| Compound | Symmetry | Functional | Result |
|---|---|---|---|
| NbVO5 | Cm | PBEsol | average volume per atom 13 Å^3/atom |
| Na4Eu2SiAs4 | Cc | PBE+U | formation energy from the elements -0.7 eV atom⁻¹ |
| W4SSe7 | P3m1 | PBE0@PBE | calculated band-gap energy 1.9 eV |
| SnSi3O8 | C2 | PBEsol | lattice constant a 7.174 Å; lattice parameter b 7.130 Å; unit cell dimension c 7.210 Å; theoretical density 2.980 g/cm³; mean nearest-neighbor separation 1.660 Å; lattice parameter β (conventional cell) 90.32 ° |